First-principles data

NiAl(110) in contact with corundum-structured Al2O3(11−20) was studied in r²SCAN+rVV10, where its interfacial distance equals 1.80 angstrom. Within r²SCAN+rVV10, P63mc BeO(11-20) on R-3m RbHoSe2(0001), fit 2 is found to have an ideal work of separation (W_sep) of 0.166 J/m^2, a shortest nearest-neighbor distance across the interface of 3.09 angstrom and a dipole-induced potential shift at the interface of 0.285 eV. Within r²SCAN+rVV10 with HSE06 band edges, a hexagonal GaN(10-10)/AlN(10-10) heterostructure is found to have a valence band offset of the film with respect to the substrate of 0.785 eV and a conduction band offset of the film with respect to the substrate of -1.66 eV. As measured, the interface of AlN with GaN has a valence band offset of 0.7 eV (in size, XPS). As measured, the interface of GaN with AlN has a conduction band offset of 2.1 eV (in size). Within r²SCAN+rVV10, ScB2(0001)/hexagonal GaN(10-10), coincidence cell 2 (remark: this method failed a lab check: work of separation) is found to have an ideal work of separation (W_sep) of 3.36 J/m^2. Cu(111) in contact with corundum-structured Al2O3(11−20) was studied in r²SCAN+rVV10, where its interfacial distance equals 1.79 angstrom. Within r²SCAN+rVV10, Sb2Te2Se(0001)/Ge2Sb2Te5(0001) is found to have an ideal work of separation (W_sep) of 0.336 J/m^2, a shortest nearest-neighbor distance across the interface of 3.92 angstrom and a dipole-induced potential shift at the interface of 0.0485 eV. Within r²SCAN+rVV10, Tc(0001)/CdCl2(0001) is found to have a shortest nearest-neighbor distance across the interface of 2.58 angstrom and a dipole-induced potential shift at the interface of 0.0542 eV. rhombohedral CuAlO2(01-12)/orthorhombic CsPbBr3(010) was studied in r²SCAN+rVV10, where its ideal work of separation (W_sep) equals 0.638 J/m^2, its shortest nearest-neighbor distance across the interface equals 2.60 angstrom and its dipole-induced potential shift at the interface equals -0.490 eV. Within r²SCAN+rVV10 with HSE06 band edges, a BeO(11-20)/Ag2SiO3(001) heterostructure is found to have a valence band offset of the film with respect to the substrate of -1.81 eV and a conduction band offset of the film with respect to the substrate of 5.77 eV. a film of Pt(100) on CsF(100) was studied in r²SCAN+rVV10 with HSE06 band edges (remark: this method failed a lab check: a barrier's change between two metals on one substrate), where its n-type Schottky barrier height equals 3.38 eV and its p-type Schottky barrier height equals 3.96 eV. Cu2SnS3(010)/Cu2GeSe3(010) was studied in r²SCAN+rVV10, where its ideal work of separation (W_sep) equals 1.20 J/m^2, its shortest nearest-neighbor distance across the interface equals 2.24 angstrom and its dipole-induced potential shift at the interface equals 0.111 eV. trigonal La2O3(0001)/Zn2V2O7(110) was studied in r²SCAN+rVV10, where its ideal work of separation (W_sep) equals 1.33 J/m^2, its shortest nearest-neighbor distance across the interface equals 1.92 angstrom and its dipole-induced potential shift at the interface equals -1.82 eV. Within r²SCAN+rVV10, P-3m1 BaMg2Bi2(10-11) on P-3m1 SrMg2Bi2(10-11) is found to have an ideal work of separation (W_sep) of 0.974 J/m^2, a shortest nearest-neighbor distance across the interface of 2.93 angstrom and a dipole-induced potential shift at the interface of -0.190 eV. ScAl3(100)/SrRuO3(010) was studied in r²SCAN+rVV10, where its ideal work of separation (W_sep) equals 5.51 J/m^2, its shortest nearest-neighbor distance across the interface equals 1.97 angstrom and its contact potential difference Φ(film) − Φ(substrate) equals -1.18 eV. Within r²SCAN+rVV10 with HSE06 band edges, Fm-3m NaBr(100) on Pm-3m CsBr(110) is found to have a valence band offset of the film with respect to the substrate of 0.113 eV and a conduction band offset of the film with respect to the substrate of -0.115 eV. Ni(001) in contact with CaWO4(112) was studied in r²SCAN+rVV10 with HSE06 band edges, where its n-type Schottky barrier height equals 1.15 eV.